1. carbon ditelluride (CTe2) [Cmce]: rVV10 theoretical VBM–CBM gap 0.29 eV
2. C7H3IN4 [P2_1]: rVV10 theoretical VBM–CBM gap 2.45 eV
3. Mn3Fe2Co [Pm]: TM theoretical VBM–CBM gap 0.00 eV
4. chalcopyrite copper indium sulfide, at 6 GPa: HSE theoretical VBM–CBM gap 1.50 eV; vs experiment: CuInS2 (I-42d) at ambient pressure: band gap = 1.54 eV (direct)
5. Ga2Al5P7 [R3m], -2% uniaxial strain along [11-20]: HSE theoretical VBM–CBM gap 2.05 eV
6. MgTiPd4 [Cmmm]: HSE theoretical VBM–CBM gap 0.00 eV
7. Si2GeSn [Pmm2], +1.5% biaxial strain in the (001) plane: B3PW91 theoretical VBM–CBM gap 1.05 eV
8. LaPb [Pm-3m], on the lattice of LaIn: HSEsol+SOC theoretical VBM–CBM gap 0.00 eV
9. indium disilicate (In2Si2O7) [P2_1/m], +1.5% uniaxial strain along [100], other dimensions held: HSE theoretical VBM–CBM gap 4.08 eV
10. B6NP4As [P3m1]: evGW0@r2SCAN theoretical VBM–CBM gap 1.27 eV
11. tin disulfide (SnS2), freestanding sheet, +1% biaxial strain in its plane: LDA (VWN) theoretical VBM–CBM gap 1.48 eV
12. Zr8Rh2FeNi [P42_12], -2.25% biaxial strain in the (001) plane, other dimensions held: r²SCAN theoretical VBM–CBM gap 0.00 eV